First-principles data

When the ordered Mg$_{0.2}$Cd$_{0.8}$Se$_{0.2}$Te$_{0.8}$ (010) surface [Cm] (6.8 Å thick layer) is calculated with r2SCAN meta-GGA, the calculated bandgap energy is 2.08 eV.
When the TcP$_{3}$ (010) surface [Pnma] (7.7 Å thick layer) is calculated with r2SCAN meta-GGA, the calculated bandgap energy is 0.00 eV.
When a (001) slab of HgKSe (film thickness ~7 Å, plane indexed on the ordered lattice) is calculated with optB88-vdW, the calculated bandgap energy is 1.13 eV.
When the ordered TiNiGe$_{0.5}$Si$_{0.5}$ (110) surface [Pmc2$_{1}$] (9.7 Å thick layer) is calculated with GGA-PBEsol, the calculated bandgap energy is 0.00 eV.
We ran MS-PBEl on Li2BaCaBi2 [C2/m] and found that its calculated bandgap energy is 0.35 eV.
We ran GGA-PBEsol on the Ga$_{2}$Ca$_{3}$Ge$_{2}$ (010) surface [Immm] (4.4 Å thick layer) and found that its calculated bandgap energy is 0.00 eV.
When the Ge$_{3}$Se$_{2}$Te (010) surface [P2$_{1}$/m] (6.1 Å thick layer) is calculated with HSE06 hybrid DFT, the calculated bandgap energy is 0.69 eV.
When the CsI$_{2}$Br (001) surface [Pnma] (4.8 Å thick layer) is calculated with HSEsol, the calculated bandgap energy is 3.17 eV.
When the Ga$_{6}$Y (101) surface [P4/nbm] (9.2 Å thick layer) is calculated with HSE06 hybrid DFT, the calculated bandgap energy is 0.00 eV.
When a (101) slab of Zr$_{4}$Mg$_{3}$ (~9 Å slab cut parallel to {771} of the cubic parent structure, with Cd occupying the outermost Mg sites) is calculated with HSE06 hybrid DFT, the calculated bandgap energy is 0.00 eV.
When a (001) slab of Pt$_{4}$YGe (thickness: approx. 14 Å, indexing: ordered cell, substitution: La for outermost Y) is calculated with HSE06 hybrid DFT, the calculated bandgap energy is 0.00 eV.
When the Ag$_{3}$MnS$_{4}$ (100) surface [I$\bar{4}$2m] (5.6 Å thick layer) is calculated with HSE06 hybrid DFT, the calculated bandgap energy is 0.60 eV.
When the (100) surface of CaPt2AlSi [P4/nmm] (16.5 Å film) is calculated with r²SCAN+SOC, the calculated bandgap energy is 0.00 eV.
We ran r2SCAN meta-GGA on the (010) surface of CsAsH2 [Cm] (5.9 Å film) and found that its calculated bandgap energy is 2.40 eV.
In experiments on bulk CoTi (Pm-3m), the band gap is 0 eV (a metal, no gap). When the CoTi (001) surface [Cmcm] (6.0 Å thick layer) is calculated with HSE06 hybrid DFT, the calculated bandgap energy is 0.00 eV.
We ran WC on Sn$_{3}$CdSe$_{4}$ [R$\bar{3}$m] and found that its calculated bandgap energy is 0.00 eV.